[r²SCAN] MnInAl2 (Cmcm): E_form = -0.16 eV atom⁻¹
[r²SCAN] Au3Mn2Si (P2_1/m, No. 11): E_form = -0.23 eV atom⁻¹
[r²SCAN] Sc2B3N5 (P2_1, No. 4): E_form = -1.63 eV atom⁻¹
[r²SCAN] RhFe2 (P-3m1, No. 164): E_form = -0.19 eV atom⁻¹
[r²SCAN] Ti4C (R-3m): E_form = -0.41 eV atom⁻¹
[r²SCAN] fcc Pt: E_form = 0.00 eV atom⁻¹
[r²SCAN] GeW2O6 (C2/c, No. 15): E_form = -1.95 eV atom⁻¹
[r2SCAN+U] NiZnCu2O5 (P2/m, No. 10): E_form = -1.04 eV atom⁻¹
[r²SCAN] Th4Pt4CdBi (P4/m): E_form = -1.15 eV atom⁻¹
[r²SCAN] Mg3B6C8 (C222_1, No. 20): E_form = -0.17 eV atom⁻¹
[r²SCAN] GaMg2CuS4 (I-4, No. 82): E_form = -1.16 eV atom⁻¹
[r2SCAN+rVV10] CuInAlTe4 (P-3m1): E_form = -0.32 eV atom⁻¹
[HSE06] BeNa2S2 (Ibam, No. 72): E_form = -1.21 eV atom⁻¹
[r²SCAN] WZn2O5 (C2, No. 5): E_form = -1.98 eV atom⁻¹
[r2SCAN+rVV10] Ba3ScInN4 (P21/m): E_form = -0.96 eV atom⁻¹
[r²SCAN] ZnTi6N4 (Cmcm): E_form = -1.53 eV atom⁻¹
[r2SCAN+rVV10] V2CuSe4 (Fd-3m, No. 227): E_form = -0.77 eV atom⁻¹
[r²SCAN] ilmenite-type MnNiO3: E_form = -1.75 eV atom⁻¹
[r²SCAN] Fe2CuCsSe4 (P2, No. 3): E_form = -0.67 eV atom⁻¹
[r2SCAN+rVV10] Mo4Te3 (C2/m, No. 12): E_form = -0.14 eV atom⁻¹
[r2SCAN+U] Ru2Mn3O10 (P4_2/mnm, No. 136): E_form = -1.63 eV atom⁻¹
[r2SCAN+U] Al2Sc4FeCu5O13 (P-6m2, No. 187): E_form = -2.52 eV atom⁻¹
[r²SCAN] TaAl2O5 (P-1, No. 2): E_form = -3.10 eV atom⁻¹
[r2SCAN+rVV10] IrSF (P4_1, No. 76): E_form = -0.79 eV atom⁻¹
[r²SCAN] Ba11Ir3O18(O2)2 (C2221): E_form = -2.20 eV atom⁻¹
[r²SCAN] VAgF7 (Imma, No. 74): E_form = -2.38 eV atom⁻¹
[r²SCAN] NbTa2O8 (C2, No. 5): E_form = -2.84 eV atom⁻¹
[r²SCAN] LiNi8Si2 (Immm): E_form = -0.25 eV atom⁻¹
[r²SCAN] Pd2InF7 (C2/c): E_form = -1.90 eV atom⁻¹
[r2SCAN+U+rVV10] CrSi4O11 (P1, No. 1): E_form = -2.64 eV atom⁻¹
[r2SCAN+U] Nb2MnLi2O5 (R3m, No. 160): E_form = -2.49 eV atom⁻¹
[r²SCAN] RhNiFe4 (P4/mmm, No. 123): E_form = -0.10 eV atom⁻¹